First-principles data

Formula	Space group	Method	Result
Ca2TeO5	C2/c	r²SCAN	m_h* along b 1.0 m_e; m* of holes at 6° from the normal to (100) 1.8 m_e; m_h* (6° from c) 9.6 m_e
rubidium mercury plutonium selenide (RbHgPuSe3)	Cmcm	r2SCAN+rVV10	hole effective mass along [001] 0.51 m_e; a-axis hole effective mass 1.8 m_e; m_h* along b 4.8 m_e
C12H14CuN4O5	C2	r2SCAN+rVV10	m_h* (8° from c) 11 m_e
olivine-type ZnEr2S4	-	r²SCAN	a-axis hole effective mass 0.56 m_e; m_h* along b 0.98 m_e; hole effective mass along [001] 1.1 m_e
palladium platinum bromide (PdPtBr6)	P-31m	r2SCAN+rVV10	effective mass of holes in the a–b plane 8.0 m_e; hole effective mass along [001] 3.4 m_e
NaYbB4H16	C2/c	r²SCAN	m_h* at 15° from [101] 11 m_e; m_h* along b 16 m_e; m_h* at 18° from [10−1] 24 m_e
SrCaCuO2Cl2	I4mm	r²SCAN	effective mass of holes in the a–b plane 0.39 m_e
CoMgAs2O7	P21/c	r2SCAN+U	m_h* along b 10 m_e; m_h* at 16° from [10−1] 11 m_e
RaAlBO3F2	P63/m	r²SCAN	effective mass of holes in the a–b plane 4.5 m_e; hole effective mass along [001] 23 m_e
thallium copper fluoride (TlCuF2)	P21/m	r2SCAN+rVV10	hole effective mass at 6° from the c* axis 3.4 m_e; m_h* along b 3.5 m_e; hole effective mass at 6° from the a axis 41 m_e
CaNi2As2O8	R-3	r2SCAN+U	effective mass of holes in the a–b plane 9.8 m_e; hole effective mass along [001] 6.6 m_e
lithium lead plutonium chloride (Li2PbPuCl8)	P-1	r2SCAN+rVV10	m_h* (3° from c) 0.69 m_e; hole effective mass at 22° from the a axis 4.5 m_e; m_h* (21° from b*) 10 m_e